Calculations on cubic Cl6 Cs2 Ge1 Pb1 in No. 225 with DFT-r2SCAN (remark: doubtful: it includes the strain energy of another functional's geometry) yield an energy of mixing ΔE_mix (reference states: CsGeCl₃ and CsPbCl₃, both in space group R3m) of 12.83 meV atom⁻¹.